Simulation summary

* Ba1 O3 V1 (R-3m), double counting: fixed, bands: r2scan, kelvin: 600: r2SCAN+DMFT at 600 K with a fixed double counting magnetic ions' share of the states at the poorer edge of the gap by DMFT, taken as 0 if there is no gap or a wide band sets it 0.00 %
* Cr6 Ga1 Ge1 (Pm-3): r2SCAN density 7.20 g/cm³, energy above competing phases 79 meV/atom, cohesive energy 3.43 eV/atom, states at Fermi level 0.48 per eV per atom
* B2 Ta7 (Pmmn): r2SCAN volume 15.1 Å³/atom
* Hf1 O3 V1 (Pnma): r2SCAN+U density 7.93 g/cm³
* Si1 Sn3 (P-3): r2SCAN energy of formation 0.07 eV/atom
* Co2 Lu1 Zr1 (Fm-3m): r2SCAN volume 17.0 Å³/atom
* Co11 Cr4 H15 (I4/m): r2SCAN volume 6.6 Å³/atom
* Mo3 N5 Si1 Sn1 (P-1): r2SCAN+rVV10 volume 13.0 Å³/atom
* Ag2 Ir2 O5 (Pmm2): r2SCAN energy of formation -0.66 eV/atom
* As2 Ga1 Tl1 (I-42d): r2SCAN+rVV10 energy of formation -0.17 eV/atom
* Fe6SeO12 (R-3): r2SCAN density 5.35 g/cm³, energy above competing phases 83 meV/atom, cohesive energy 4.78 eV/atom
* As2 Hg1 Sn1 (I-42d), (001)-oriented surface: r2SCAN+rVV10 surface energy 0.65 J/m2
* Co4 Fe1 Ga3 (P4/mmm): r2SCAN largest atomic moment 3.09 μB, magnetisation 0.00 T, size of the spin polarisation at Fermi level 0.00 %, lead of parallel spins over the best other order -15 meV per magnetic atom
* Na1 O4 V1 Y1 (P-421m): r2SCAN+U largest atomic moment 0.70 μB, magnetisation 0.00 T, lead of parallel spins over the best other order -49 meV per magnetic atom
* Co1 Mg2 Se3 (Imm2): r2SCAN+rVV10 largest atomic moment 2.22 μB, magnetisation 0.00 T, lead of parallel spins over the best other order -195 meV per magnetic atom
* Co1 Mg11 Mo12 O48 (C2): r2SCAN+U shear modulus 4 GPa, Young's modulus 12 GPa
* Ag1 Bi1 F6 Tl1 (Cmmm): r2SCAN shear modulus 22 GPa, Young's modulus 60 GPa
* F5 Mn2 (C2/m): r2SCAN+U energy above competing phases 9 meV/atom
* Nb8Mn12Be3Zn (P2/m), (10-1) surface, no spin: PBEsol work function 4.33 eV
* Al1 As2 Ga1 S1 Zn1 (Pmn21), light: 638, lifetime: 1, gap: HSE06, bands: semilocal: HSE06, with r2SCAN's spin-orbit correction calculated band gap in the cell 1.89 eV
* O1 Se1 Te1 (P21): r2SCAN+rVV10 calculated band gap 0.52 eV
* Cu1 Ga1 O1 (C2/m): r2SCAN net moment 0.00 μB/atom
* As2 S15 Sc8 (P-1), nonmagnetic calculation: r2SCAN+rVV10 volume 21.1 Å³/atom
* Mg3ZnO4 (P-6m2): HSE06 calculated least direct gap 4.52 eV